{"formula": "cubic AlRh", "sg": "No. 221", "case": "Nb dissolved, chemical potentials bounded by the elemental phases or spontaneous vacancy formation, competing compounds not considered", "xc": "r²SCAN", "remark": "this method missed its lab check; this route is in doubt", "activation energy for Rh-vacancy-mediated diffusion at equilibrium under Rh-rich conditions, referenced to the most stable site [eV]": 8.06, "Al-rich equilibrium activation enthalpy of diffusion via V_Rh, with its most stable site as the zero of energy [eV]": 3.54}